Computed values

| Formula | Symmetry | Case | Functional | Result |
|---|---|---|---|---|
| ZrSiC2 | P63mc | - | TPSS | V/N 13 Å³ per atom |
| Sc3InN4 | Pmmm | +2.4% biaxial strain in the (010) plane | PET-OMat-S+D3(BJ) (machine-learned potential) | strain energy E_s 15.37 meV per atom; direction-averaged in-plane stress σ_ip (positive for tension) 8.313 GPa |